Formula, Symmetry, Case, Functional, Result
Y2Mn4SnSi3, No. 38, -, DFT-PBEsol, bulk modulus 127 GPa
CsPbCO3F, No. 187, "+1.5% (0001) biaxial strain, out-of-plane dimension fixed", DFT-HSE06, calculated lowest direct band-gap energy E_dir 5.120 eV; E_strain 2.669 meV per atom; mean in-plane normal stress in the tension-positive convention 1.496 GPa
γ′-TaCo3, -, -, DFT-PBEsol, frequency of the lowest Γ-point optical mode (negative values denote imaginary frequencies) 173.3 cm^-1
Hf5C, No. 166, -, DFT (LDA), atomic volume 18.3 Å^3/atom